DFT results

r2SCAN predicts that NdNiO3 (Pnma) has an elongation of the equilibrium morphology of 1.05, an equilibrium morphology flatness of 1.019, an area fraction of the dominant facet family in the Wulff shape of 67 %, an area-averaged γ of the equilibrium crystal shape (ECS) of 1.42 J/m^2, a formation energy of a 5 nm nanoparticle of -2.323 eV per atom and a sphericity Ψ of the equilibrium particle shape of 0.92. r2SCAN gives tetragonal Hf₂MnCo₅B₂ (P4/mbm, no. 127) a formation enthalpy of -0.48 eV per atom. RPBE predicts that the (100) surface of LaIrSi3 (I4mm) has a ΔE_H (RPBE) of -0.28 eV, a DFT-RPBE CH₃ adsorption energy of 0.49 eV and a RPBE adsorption energy of H relative to that of CH₃ of -0.77 eV. r2SCAN gives the (21̄1̄2) face of trigonal Ba₆Pt₂Zn (P3̄1m, no. 162) a γ_surf of 0.39 J/m^2. In the lab, SiSe2 (phase not stated) shows a formation enthalpy of -177.6 kJ/mol (single crystal, 298.15 K, fluorine combustion calorimetry). rev-vdW-DF2 predicts that trigonal silicon diselenide (P3̄m1, no. 164) has a formation enthalpy of -0.32 eV per atom. r2SCAN gives orthorhombic Pd₄Si (Cmmm, no. 65) an elongation of the equilibrium morphology of 1.05, an equilibrium morphology flatness of 1.085, an area fraction of the dominant facet family in the Wulff shape of 27 %, an area-averaged γ of the equilibrium crystal shape (ECS) of 1.51 J/m^2, a formation energy of a 5 nm nanoparticle of -0.293 eV per atom and a sphericity Ψ of the equilibrium particle shape of 0.95. r2SCAN+rVV10 predicts that orthorhombic ZnAl₂GeN₄ (Pmn2₁, no. 31) has a formation enthalpy of -1.04 eV per atom. the study of a defect (r2SCAN, against HSE06's band edges) gives cobalt in an interstitial position in tetragonal Cd₂GeSiP₄ (I4̄, no. 82) a defect formation energy (DFE) with EF at the center of the band gap, under defect-favoring growth conditions of 2.79 eV and an energy to form the interstitial from its elemental reservoir at a mid-gap Fermi level of 1.72 eV. r2SCAN predicts that orthorhombic KGeON (Pca2₁, no. 29) has a theoretical energy gap of 3.48 eV. r2SCAN predicts that a neutral Cu vacancy in sulvanite-type Cu3TaSe4 (P-43m) (Cu-rich) has a formation energy E_f of 1.00 eV. r2SCAN+rVV10 predicts that the (001) surface of HfZr2Rh3 (Immm) has a γ_surf of 1.88 J/m^2. HSE06 predicts that InSiS3 (P1) has a theoretical energy gap of 3.54 eV.